First-principles data

* MgZrN2 in No. 141: DFT (r2SCAN) lattice constant a 4.457 Å, lattice constant c 9.198 Å, density 5.218 g/cm³, mean distance to the nearest neighbour 2.217 Å, shortest distance from N to its first shell of neighbours 2.213 Å, longest distance from N to its first shell of neighbours 2.386 Å
* HfTiZn2 in P4/mmm: DFT (r2SCAN) lattice constant a 2.992 Å, lattice constant c 3.691 Å, density 8.972 g/cm³, mean distance to the nearest neighbour 2.808 Å, mean distance from Ti to its 12 nearest neighbours 2.869 Å, mean distance from Hf to its 12 nearest neighbours 2.869 Å
* Ni5SiAs in No. 123: DFT (r2SCAN) lattice constant a 3.583 Å, lattice constant c 6.309 Å, density 8.129 g/cm³, mean distance to the nearest neighbour 2.368 Å, shortest distance from Ni to its first shell of neighbours 2.343 Å, longest distance from Ni to its first shell of neighbours 2.533 Å
* CdSe in Fm-3m: DFT (r2SCAN) lattice constant a 5.686 Å, density 6.917 g/cm³, mean distance to the nearest neighbour 2.843 Å, mean distance from Cd to its 6 nearest neighbours 2.843 Å; vs measured: CdSe (cadmoselite, wurtzite type, P63mc): density 5.66 g/cm³ (X-ray density)